| crystal | system | method | remark | log10 of the relative uptake rate on Cu(111) versus SiOCH at 150 °C | log10 of the relative uptake rate on Cu(111) versus SiOCH at 250 °C | log10 of the relative uptake rate on Cu(111) versus SiOCH at 350 °C |
|---|---|---|---|---|---|---|
| bare Cu(111) versus methylated amorphous SiO2 (a model of SiOCH), with 2.8 Si-CH3 and 1.4 OH per nm² | initial uptake of RuO4 after the inhibitor (dimethylamino)trimethylsilane (100 Pa; a layer with a one-molecule gap in each cell wherever it stays, which leaves SiOCH with none), precursor at 10 Pa | transition-state theory on rev-vdW-DF2//r2SCAN+rVV10 (no better than guessing on published processes) | this method missed its lab check on sticking probabilities; first steps on ideal surfaces, not a film's selectivity; one patch of a glass that a learned potential made; the slab may have a lower form; this approach missed its lab check on selectivity; uptake on Cu(111) may be too high; uptake on SiOCH may be too low | 13.8 | 11.9 | 10.6 |